Calculated properties

When a Ga atom (bonded to 6 O; to 5 O without the defect; 3.51 Å from the defect) at interstitial H (charge -1; as H on metal; nearest metals Ga at 1.6 Å, Zn at 1.7 Å, Ga at 3.1 Å, Ga at 3.1 Å and Ga at 3.1 Å) in a-InGaZnO$_4$ at a low density of 5.53 g/cm³ is calculated with r2SCAN (remark: such values missed their lab check; a learned potential made the glass; usually not the lowest form at this charge; the sign means little, as η is near 1), the ⁷¹Ga C_Q is -18.1 MHz and the asymmetry parameter of the nuclear quadrupole interaction is 0.92.